According to r²SCAN on HSE06 geometries, a Mn–Al defect pair (Mn(Ga)–Al(Ga)) in GaN (charge -1, spin 5/2, about C1 symmetry, nucleus: Al with 4 N at 1.85 to 1.91 Å, part of the defect, 3.18 Å from the atom with the most spin) has an aluminum-27 nuclear quadrupole coupling eQV_zz/h of -3.77 MHz and a net spin within the atom's Voronoi cell of 0.012 electrons.
At the DD-PBE0 on HSE06 geometries level, a Si–Si defect pair (Si(Al)–Si(Al)) in α-Al2O3 (charge +1, spin 1/2, about C1 symmetry, nucleus: Al with 6 O at 1.84 to 1.98 Å, 3.36 Å from the atom with the most spin) (remark: this charge is never the stable one) shows an aluminum-27 nuclear quadrupole coupling eQV_zz/h of 2.82 MHz and a net spin within the atom's Voronoi cell of 0.005 electrons.
According to PBEsol on HSE06 geometries, a Hf–Ca defect pair (Hf(Al)–Ca(Al)) in AlN (charge -1, spin 1/2, about C1 symmetry, nucleus: Al with 4 N at 1.80 to 1.91 Å, 5.44 Å from the atom with the most spin) has an aluminum-27 nuclear quadrupole coupling eQV_zz/h of -5.81 MHz and a net spin within the atom's Voronoi cell of 0.008 electrons.
At the DD-PBE0 on HSE06 geometries level, Al on Mg's site next to N on O's site in MgO (Fm-3m) (charge +1, spin 1/2, about C2v symmetry, nucleus: Al with 5 O at 1.95 to 1.99 Å and 1 N at 1.98 Å, part of the defect, 1.98 Å from the atom with the most spin) shows an aluminum-27 nuclear quadrupole coupling eQV_zz/h of -5.65 MHz and a net spin within the atom's Voronoi cell of -0.005 electrons.
According to PBEsol on HSE06 geometries, an Al–Al defect pair (Al(Si)–Al(Si)) in 4H-SiC (4H polytype, charge 0, spin 1, on the quasi-cubic site of Si and the quasi-cubic site of Si, about Cs symmetry, nucleus: Al with 4 C at 1.96 to 2.00 Å, part of the defect, 1.99 Å from the atom with the most spin, mean of 2 alike) (remark: the ground state is unsure; probably depends on the cell's size) has an aluminum-27 nuclear quadrupole coupling eQV_zz/h of 3.47 MHz and a net spin within the atom's Voronoi cell of 0.025 electrons.
According to DD-PBE0 on HSE06 geometries, a F–Al defect pair (F(O)–Al(Si)) in hafnon (HfSiO4) (charge +1, spin 1/2, about C1 symmetry, nucleus: Al with 3 O at 1.68 to 1.79 Å and 1 F at 1.73 Å, part of the defect, 1.79 Å from the atom with the most spin) has an aluminum-27 nuclear quadrupole coupling eQV_zz/h of -21.3 MHz and a net spin within the atom's Voronoi cell of -0.003 electrons.